| formula | space group | case | functional | remark | result |
|---|---|---|---|---|---|
| HCOOH(ads) → COOH(ads) + H(ads) on Ir(211) at a CO precoverage of 9.1 nm⁻² | - | surface cell area 1.09 nm² | optB88-vdW//rev-vdW-DF2 | the same calculation in rev-vdW-DF2 missed its lab check on clean surfaces' barriers | activation energy from the adsorbed reactant 0.81 eV; transition-state energy relative to the separately adsorbed products 1.10 eV |
| conversion of adsorbed MoOCl4 and adsorbed SiI3 into adsorbed MoOCl3 and adsorbed SiClI3 on Si-terminated Mo5Si3(110) | - | - | r2SCAN+rVV10//rev-vdW-DF2 | the same calculation in rev-vdW-DF2 missed its lab check; a much lower path may exist; the path's real top is probably higher; only an estimate, as no saddle converged | activation energy relative to the separately adsorbed reactants 2.58 eV |
| the reaction SiHCl3* → SiCl3* + H* on Si-terminated TaSi2(10-12) precovered with 7.9 CH3 per nm² | - | 1.53 nm² cell | harmonic transition-state theory on rev-vdW-DF2 | this method missed its lab check on clean surfaces' barriers; the layer has a lower arrangement that the search missed; the surface itself rearranges; the barrier may be too low, as DFT didn't follow the whole path; may be too fast, as any rise to the separated fragments isn't counted | log10 of the reactive sticking coefficient at 300 °C, neglecting site blocking by the layer -8.7 |
| W(100) + 15.0 F/nm² (adsorbed on the bare surface) | - | 0.80 nm² surface cell | r2SCAN+rVV10 | from a provisional projection; r2SCAN+rVV10's magnetism here may be an artefact | avg. ICOHP (W–W back bonds, intact), before modification, surface W binding 3 added F -2.53 eV; bond-averaged ICOHP for intact back bonds from surface W with 3 added F to neighboring W, after modification -1.95 eV |
| polar Pca2₁ phase of ZrO2 with 3.12 cat.% Ge and 3.12 cat.% Sn | - | fully relaxed, one Zr30GeSnO64 special quasirandom structure (SQS), single-domain, x_1 along the long axis and x_3 along P, with P referenced to fluorite | r²SCAN | not checked against measurements | piezoelectric coefficient e33 -1.83 C/m²; piezoelectric coefficient e31 -2.69 C/m²; piezoelectric coefficient e32 -2.16 C/m²; piezoelectric coefficient e15 -0.43 C/m²; piezoelectric coefficient e24 0.85 C/m² |
| quartz-type germania | - | fluorine-aluminum pair (FO–AlGe), charge +1, spin 1/2, about C1 symmetry, nucleus: Ge with 4 O at 1.73 to 1.75 Å, 4.03 Å from the atom with the most spin | HSE06 | HSE06, which gave the structure, may spread the hole too far | germanium-73 quadrupole coupling constant (QCC) 10.6 MHz; asymmetry parameter η 0.30; net spin within the atom's Voronoi cell -0.001 electrons; local s-channel spin population (PAW-sphere projection) -0.001 electrons; p-orbital spin population in the atom's PAW sphere -0.001 electrons; integrated d spin density inside the atomic PAW sphere 0.001 electrons |
| Ru(0001), with a quarter layer of O in hcp hollows (2×2) | - | C atom (bonded to 3 H and N) of intact adsorbed MeNH2, coverage 0.99 per nm² | RPBE ΔSCF on r2SCAN+rVV10 geometries | not checked against measurements | core-level C 1s binding-energy shift (relative to C bonded to 3 H and N in gaseous MeNH2, after adding the adsorbate-free surface's work function) -0.85 eV |
| α-cristobalite SiO2(101) surface with 4.9 single silanol groups per nm² | - | loss peak (mostly the O-H stretch of hydrogen-bonded OH bonded to Si) in the infrared difference spectrum (after less before, reacting groups only, field normal to the surface, 20 cm-1 line width) of the step O-Ru(C5H5)* + H2O + H2O → O-Ru(OH)* + CpH + H2O (earlier: RuCp2 binds at O-H and loses Cp as CpH), cell area 1.6 nm² | r2SCAN+rVV10 | such values missed their lab check in r2SCAN+rVV10; the product may have lower forms | harmonic wavenumber 3530 cm^-1 |
| gas-phase proton-transfer reaction SiHI2N(CH3)2 + HI → SiI3N(CH3)2 + H2 | - | - | PBE0-D3(BJ)//ωB97X-D3(BJ) | the same calculation in ωB97M-V missed its lab check on activation energies | singlet TS enthalpy relative to isolated reactants (T = 298 K) 124.2 kJ/mol |
| amorphous Al2O3 on amorphous InGaZnO4 | - | O atom (bonded to 1 H at 0.97 Å and 1 Sn at 1.96 Å with an angle of 109°; bonded to the added H and Sn; 1.1 Å into the amorphous InGaZnO4 from the interface) at Sn on Ga's site with added H (charge +2; 1.1 Å into the amorphous InGaZnO4 from the interface) in a stack | r2SCAN ΔSCF on HSE06 geometries | atoms' shifts narrowly missed their lab check; one small model of the interface; includes a wider rearrangement of the stack | oxygen 1s binding energy minus its average over the interior of the amorphous InGaZnO4 lacking the defect 1.75 eV |
| interstitial O in amorphous In-Ga oxide (In:Ga = 1:5) | - | at a site where it rests at charge 0 as a peroxide ion, with O bonded to Ga at 1.86 Å, Ga at 2.35 Å, and O bonded to Ga at 2.04 Å, Ga at 2.19 Å, In at 2.32 Å | r²SCAN | a learned potential made the glass; not checked against measurements, and a related check on crystals missed; the RPA puts such levels lower in energy; one site in one model; includes a lasting rearrangement of the glass | E_c − ε(0/2-) 1.16 eV |
| diamond cubic silicon | Fd-3m, #227 | oxygen-platinum pair (O_i–Pt_Si), most stable geometry for each charge state | DD-r2SCAN | - | ε(1+/0) − E_v 0.12 eV; dε(+1/0)/dP, referenced to the VBM -7 meV/GPa; pressure coefficient of the depth of the (+1/0) charge transition level below the conduction band edge -10 meV/GPa |
| WSi2 | I4/mmm | Re on Si's site | RPBE on r2SCAN geometries | not checked against measurements; may not be converged with the cell's size | heat of solution of rhenium (references: bulk Re and bulk Si) 3.77 eV |
| diffusion of the Si vacancy along the coincidence interface of tetragonal MoSi2(110) with β-Si3N4(0001) | - | periodic interface cell with 3:1 surface cells, 29.9° between the lattices, Si3N4 strain 3.1% × 2.8% | RPBE | the same calculation in r2SCAN missed its lab check; an idealized interface | migration barrier in the easiest direction minus the bulk's, plus the segregation energy 0.52 eV |
| CH3CH2I* → CH2CH2I* + H* step on an Rh(111) slab with 2.5 Me-amd per nm² already adsorbed | - | 1.57 nm² cell, Me-amd: N,N'-dimethylacetamidinate | rev-vdW-DF2 | a reactant or product has no intact minimum | C-H separation at the saddle point for the dissociating bond 1.45 angstrom; transition-state imaginary-mode wavenumber with immobile slab atoms, sign dropped 802 cm^-1; q_Bader(ads) at the TS -0.23 e; ΔZPE‡ (forward) -0.16 eV |
| clean Ag(111) | - | Cl atom (bonded to 3 Ag of the surface) of the adsorbed product of the step MoCl5 → MoCl4* + Cl*, adsorbed at an areal density of 0.87/nm² | r2SCAN ΔSCF on r2SCAN+rVV10 geometries | its lab check passed, but had no case like this; may be in another magnetic state; the product may have lower forms | Cl 2p3/2 core-level binding energy relative to E_F (calibrated against one experimental peak) 196.06 eV |
| vacancy-compensated Lu-doped Pca2₁ ZrO2, Lu on 6.25% of cation sites and vacancies on 1.56% of O sites | - | (111) film, 0% biaxial strain, Zr30Lu2O63 SQS cell, homogeneous polarization switching via Pbcm with O crossing the cation planes | LDA | the same calculation in r2SCAN+rVV10 missed its lab check; real films switch at far lower fields | intrinsic E_c from the steepest slope of the path (forward) 17.1 MV/cm; E_c (intrinsic, max. path slope, backward) 15.9 MV/cm |
| regular Si atom (as a self-trapping site) near the interface of HfO2/nitrided SiO2 on Si(001) | - | 1.1 Å into amorphous SiO2 from interface 3 (second SiO2/HfO2 interface), site bonded to 2 N and 2 O | HSE06 | one site in one model | M_tot (spin) for charge state 0 0.00 μB |
| amorphous form of Ga2O3 | - | Ga atom (bonded to 5 O; 2.87 Å from the defect) at an O vacancy holding one H (charge +1; as H on metal; the missing O was bonded to 3 Ga; nearest metals Ga at 1.7 Å, Ga at 1.9 Å, Ga at 2.8 Å, Ga at 2.9 Å and Ga at 3.2 Å) | r²SCAN | not checked against measurements; a learned potential made the glass; without the cell's charged background, about 0.2 eV higher per unit of positive charge; with the core hole its sign may differ | initial-state Ga 1s core-level binding energy shift relative to the Ga average in the defect-free film -0.14 eV; initial-state Ga 1s core-level shift (CLS) from the same atom's binding energy in the pristine structure -0.01 eV |
| molybdenum | Im-3m, #229 | cleavage fracture on a (100) plane decorated with Ti_Mo substitutional defects, 2.52 Ti atoms/nm² (1 per 4 primitive surface cells), charge-neutral supercell, cleaved between atomic layers 1.58 Å apart | RPBE on rescaled r2SCAN geometries | not checked against measurements; may be of another magnetic state | change in rigid work of separation per Ti atom relative to the pure crystal -0.28 eV; ideal cleavage strength (rigid separation, estimated at the opening where the r2SCAN stress peaks) 37.2 GPa; relative shift of the maximum traction from the pure-crystal value, estimated at the opening of maximum traction in r2SCAN 0.2 % |
| clean Ti(0001) | - | surface Ti atom (bonded to H and 9 Ti, and to N of the adsorbate; 0.1 Å above the adsorbate-free surface's top heavy atom) beside the adsorbed product of the step N2H4 → NHNH2* + H* (N2H4 dissociates at a bond to H), adsorbed at an areal density of 0.84/nm² | r2SCAN ΔSCF on r2SCAN+rVV10 geometries | its lab check passed, but had no case like this; the product may have lower forms | Ti 2p3/2 core-level binding energy relative to E_F (calibrated against one experimental peak) 453.84 eV; Ti 2p3/2 chemical shift referenced to the substrate's own Ti 2p3/2 line 0.11 eV; Ti 2p3/2 core-level shift excluding final-state screening, relative to the same line of the substrate 0.22 eV; Ti 2p3/2 core-level shift from the substrate line (final-state part only) -0.11 eV |
| TaAs | I41md | free-standing 1.17 nm thick (001) film, 8 atomic layers, unlike faces with the top one Ta-terminated, with 8.4 O atoms/nm² adsorbed in an ordered layer on the top face | PBEsol on rescaled r2SCAN geometries | not checked against measurements | surface binding energy per adsorbed O atom with respect to ½ O2 (negative if favourable, not ZPE-corrected) -4.77 eV |
| reaction TaCp2N* → TaCpN* + (Cp)* on N-terminated ε-TaN(10-11) | - | - | harmonic transition-state theory on RPBE//rev-vdW-DF2 | an adsorbate's ring lies on the surface, and has nearly left its metal | lg(k_fwd/s⁻¹) at 200 °C 11.2; lg(k_fwd/s⁻¹) at 300 °C 11.6; lg(k_fwd/s⁻¹) at 400 °C 11.8 |
| a-In-Ga-O (cation ratio In:Ga = 2:1) | - | O atom (neighbours Ga at 1.84 Å (which has 4 O), Ga at 2.05 Å (5 O), In at 2.21 Å (6 O), In at 2.43 Å (6 O); 2.68 Å from the defect) at an O vacancy (charge 0; the missing O was bonded to 1 In and 2 Ga; nearest metals Ga at 1.5 Å, In at 2.1 Å, Ga at 2.1 Å, In at 3.0 Å and In at 3.5 Å), convolved with a 1 eV broadening function, energies calibrated on the observed peak of ZnO | r2SCAN with half a core hole | such values missed their lab check; a learned potential made the glass | O K-edge absorption onset at a cross section of 0.25 Mb 532.14 eV; center of mass of the O K-edge XAS spectrum between 528 and 548 eV 538.58 eV; oxygen K-edge absorption peak energy (1st of 2 peaks) 534.6 eV; E_peak (O K-edge XAS, 2nd of 2 peaks) 540.8 eV |